{"formula": "tetragonal Zn4AgBa2Ge3", "sg": "P-4m2, #115", "case": "neutral missing Ag atom, vs. pure elements, 40 atoms/cell", "xc": "GGA-PBEsol", "formation energy [eV]": 0.3}
{"formula": "orthorhombic ordered Hf0.5Ti0.5O2", "sg": "Pnc2, #30", "case": "neutral missing O atom (next to 1 Hf and 2 Ti), vs. pure elements, 24 atoms/cell", "xc": "MACE-MPA-0+D3(BJ) (machine-learned potential)", "formation energy [eV]": 5.8}
{"formula": "triclinic ordered Hf0.6Zr0.4S1.2Te0.8", "sg": "P1, #1", "case": "neutral missing Te atom (site 3 of 4), vs. pure elements, 30 atoms/cell", "xc": "optB88-vdW", "remark": "doubtful: it includes the strain energy of another functional's geometry", "formation energy [eV]": 2.8}
{"formula": "tetragonal AuBe12", "sg": "I4/mmm, #139", "case": "neutral missing Be atom (site 2 of 3), 52-atom simulation cell, Au-rich chemical potentials", "xc": "r²SCAN", "formation energy [eV]": 0.2}
{"formula": "hexagonal TiCuGe", "sg": "P6_3mc, #186", "case": "neutral Cu-on-Ge antisite, vs. pure elements, 36 atoms/cell", "xc": "GGA-PBEsol", "formation energy [eV]": 1.0}
{"formula": "orthorhombic Al3In4As7", "sg": "Imm2, #44", "case": "neutral missing In atom (site 1 of 2), vs. pure elements, 28 atoms/cell", "xc": "SCAN", "remark": "doubtful: it includes the strain energy of another functional's geometry", "formation energy [eV]": 3.8}
{"formula": "ZrTaSn2S8", "sg": "P2/m", "case": "neutral Sn interstitial, 24-atom cell, from the pure elements", "xc": "SG4", "remark": "doubtful: it includes the strain energy of another functional's geometry", "formation energy [eV]": 0.7}
{"formula": "rhombohedral AlZnAg2Sc4", "sg": "R-3m, #166", "case": "neutral Ag-on-Al antisite, vs. pure elements, 32 atoms/cell", "xc": "SevenNet-0 (machine-learned potential)", "formation energy [eV]": 0.4}
{"formula": "rhombohedral ordered Ga0.75Al0.25N", "sg": "R3m, #160", "case": "neutral Al-on-Ga antisite (site 2 of 3), vs. pure elements, 32 atoms/cell", "xc": "HSE", "formation energy [eV]": -1.9}
{"formula": "trigonal VMo2Se2Te4", "sg": "P3m1, #156", "case": "neutral missing Se atom (site 2 of 2), vs. pure elements, 36 atoms/cell", "xc": "PET-OMat-S (machine-learned potential)", "remark": "doubtful: it includes the strain energy of another functional's geometry", "formation energy [eV]": 1.6}
{"formula": "AuI", "sg": "C2/m", "case": "neutral I vacancy, 32-atom cell, I-rich", "xc": "rev-vdW-DF2", "remark": "doubtful: it includes the strain energy of another functional's geometry", "formation energy [eV]": 1.9}
{"formula": "orthorhombic Sn4PdRhCa2", "sg": "Amm2, #38", "case": "neutral Rh-on-Sn antisite (next to 5 Ca, 2 Pd, 1 Rh and 4 Sn), vs. pure elements, 32 atoms/cell", "xc": "HSE", "remark": "doubtful: it includes the strain energy of another functional's geometry", "formation energy [eV]": 0.6}